According to optB88-vdW on rev-vdW-DF2 geometries, an ordered monolayer of the thiol C2H6S (R-SH → RS* + ½ H2, R = ethyl) on bare Cu(100) substrate (coverage 3.94 molecules nm⁻², 1 per surface cell) (remark: this kind of calculation missed its lab check; without the metal adatoms that real thiolates bind; such changes were mostly too negative; noisy by about 0.05 eV) has a Φ_coated − Φ_uncoated of -1.77 eV.

According to BEEF-vdW on rev-vdW-DF2 geometries, an ordered monolayer of the phosphonic acid C11H25O3P (R-PO(OH)2 → RPO3H* + ½ H2, R = undecyl) on bare Ru(0001) (4.54 molecules per nm², 2 per cell) (remark: this kind of calculation missed its lab check; such changes were mostly too negative) has a Φ_coated − Φ_uncoated of -2.38 eV.

At the rev-vdW-DF2 level, an ordered monolayer of the carboxylic acid C19H38O2 (R-COOH → RCOO* + H*, R = octadecyl, H* on a surface anion) on adsorbate-free monoclinic HfO2(001) surface (coverage 3.79 molecules nm⁻², 1 per surface cell) (remark: this kind of calculation missed its lab check; such changes were mostly too negative; includes a rearrangement of the surface) shows a coating-induced vacuum level shift without band bending of -1.79 eV.

According to BEEF-vdW on rev-vdW-DF2 geometries, an ordered monolayer of the silanetriol C4H12O3Si (O-H* + R-Si(OH)3 → O-Si(OH)2R* + H2O, R = butyl) on hydroxylated α-Al2O3(0001) (15.3 bridging OH/nm²) (coverage 5.11 molecules nm⁻², 1 per surface cell) (remark: this kind of calculation missed its lab check; such changes were mostly too negative; the silanes aren't cross-linked) has a coating-induced vacuum level shift without band bending of 0.98 eV.

According to BEEF-vdW on rev-vdW-DF2 geometries, an ordered monolayer of the sulfonic acid C8H18O3S (R-SO3H → RSO3* + ½ H2, R = octyl) on bare W(110) (3.54 molecules per nm², 1 per cell) (remark: this kind of calculation missed its lab check; such changes were mostly too negative) has a Φ_coated − Φ_uncoated of -2.99 eV.

At the optB88-vdW on rev-vdW-DF2 geometries level, an ordered monolayer of the phosphonic acid C12H27O3P (R-PO(OH)2 → RPO3H* + ½ H2, R = dodecyl) on bare Mo(110) (4.77 molecules per nm², 1 per cell) (remark: this kind of calculation missed its lab check; such changes were mostly too negative; noisy by about 0.05 eV) shows a Φ_coated − Φ_uncoated of -2.74 eV.

According to rev-vdW-DF2, an ordered monolayer of the alkyne C6H10 (R-C≡CH → RCC* + ½ H2, R = butyl) on bare Co(0001) (4.76 molecules per nm², 1 per cell) (remark: this kind of calculation missed its lab check; such changes were mostly too negative) has a Φ_coated − Φ_uncoated of -1.37 eV.

At the BEEF-vdW on rev-vdW-DF2 geometries level, an ordered monolayer of the aminosilane C12H29NSi (O-H* + R-SiMe2(NMe2) → O-SiMe2R* + HNMe2, R = octyl) on hydroxylated α-quartz SiO2(0001) (9.7 geminal silanols/nm²) (coverage 1.95 molecules nm⁻², 2 per surface cell) (remark: this kind of calculation missed its lab check; such changes were mostly too negative) shows a coating-induced vacuum level shift without band bending of -0.90 eV.

According to optB88-vdW on rev-vdW-DF2 geometries, an ordered monolayer of the thiol C4H10S (R-SH → RS* + H*, R = butyl, H* on a surface anion) on bare rutile TiO2(110) (3.49 molecules per nm², 2 per cell) (remark: this kind of calculation missed its lab check; sensitive to the slab's thickness; such changes were mostly too negative; protons moved, so the layer isn't quite the equation's product) has a coating-induced vacuum level shift without band bending of -1.27 eV.

At the BEEF-vdW on rev-vdW-DF2 geometries level, an ordered monolayer of the carboxylic acid C7H6O2 (R-COOH → RCOO* + H*, R = phenyl, H* on a surface anion) on clean Cu2O(111) (coverage 3.23 molecules nm⁻², 1 per surface cell) (remark: this kind of calculation missed its lab check; such changes were mostly too negative; a non-stoichiometric surface may be more stable; protons moved, so the layer isn't quite the equation's product; includes a rearrangement of the surface) shows a coating-induced vacuum level shift without band bending of -1.73 eV.